Simulation summary

vacancy-ordered double perovskite Cs₂HfCl₆, selenium-for-chlorine substitution (Se_Cl), 1 of 24 replaced | GGA-PBE | unit-cell edge length a: 10.75 Å | average distance from the impurity site to its closest neighbour: 2.648 Å | change in cell volume per atom: 0.836 %
LuF₃ (P-3m1), (10-10) face, 10.1 Å thick | GGA-PBE | specific surface energy: 0.35 J/m2
Sn₄C₃Ge (P3m1), (11-20) face, 7.5 Å thick | GGA-PBE | E_vac − E_VBM: 4.57 eV
TiTa₂ (P-3m1), (0001) face, 14.1 Å thick | GGA-PBEsol | mean density of states in a window of roughly ±0.2 eV centred on E_F: 1.666 states/eV per atom
BaInBO₃F₂ (P-62c), silicon-for-boron substitution (Si_B), 1 of 6 replaced | r²SCAN (remark: doubtful: it includes the strain energy of another functional's geometry) | substitutional energy: 1.68 eV
fluorite-type Al₂Cu, (110) face, 10.2 Å thick | GGA-PBE | work function φ: 4.51 eV
PtCdAl2 (P-3m1), (10-10) surface, 3.6 Å film | GGA-PBEsol | specific surface energy: 1.11 J/m2
Ge₂SeTe (P2₁/m), two-dimensional crystal, layer count 1 | rev-vdW-DF2 | hole eff. mass (directional harmonic avg.): 0.119 m_e
RuCo₂ (C2/m), (001) face, 11.4 Å thick | GGA-PBEsol | specific surface energy: 3.76 J/m2
ScAuGe (F-43m), (110) face, 4.4 Å thick | PET-OMat-S (machine-learned potential) | specific surface energy: 1.19 J/m2
GaS (R-3m), two-dimensional crystal, thickness of 3 layers | rVV10 | cleavage energy: 0.32 J/m2
SrLa₂O₄ (Cmcm) | r²SCAN | ΔE_f: -3.41 eV atom⁻¹